Calculated properties

ordered Ta0.5Nb0.5 (No. 221), at 4 GPa; PBE; cell volume per atom 17.8 Å³/atom
SnAgLa3S7 (No. 173); r2SCAN; cell volume per atom 23.9 Å³/atom
Tl2TaNbS5O (Pmmm), at 2 GPa; PBEsol (remark: doubtful); DOS at EF 0.217 states/eV per atom
MgGe2SnTe5 (No. 156); rev-vdW-DF2; lattice parameter a 4.258 Å; lattice parameter c 16.32 Å; ρ 6.002 g/cm3; average nearest-neighbor distance 2.935 Å
Pb3SSe2 (No. 164); PBE; incompressibility 49 GPa
Cd5HgS3Te3 (P3m1), +2% biaxial strain in the (11-20) plane; HSE06 (remark: doubtful: the step to a band edge, which was taken from another method's bands, may not hold here); calculated band gap 0.19 eV
Al2GaInS6 (No. 146); MACE-MPA-0 (machine-learned potential); incompressibility 86 GPa
AuLiS (No. 194); BLYP; formation energy per atom -0.58 eV atom⁻¹
VRuO4 (No. 65); SevenNet-0 (machine-learned potential) (remark: doubtful: it relaxed to a cell whose proportions differ from the given one's by over 8%); G_VRH 66.58 GPa; aggregate Young's modulus Y (VRH) 182.1 GPa; VRH Poisson's ratio 0.367; longitudinal sound speed in the polycrystalline material 7.490 km s⁻¹; polycrystalline shear wave velocity 3.432 km s⁻¹; elastic Debye temperature θD 524.6 K
ilmenite-type MnGeO3 (No. 148), -3.6% uniaxial strain along [0001]; PBEsol; E_strained − E_unstrained 8.215 meV/atom; uniaxial stress (tension positive) -6.864 GPa
GeTiO3 (No. 99); PBE; calculated band gap 1.78 eV
ordered GeS0.5Te0.5 (No. 8), +1% biaxial strain in the (001) plane; PBEsol; CBM effective mass 0.14 m_e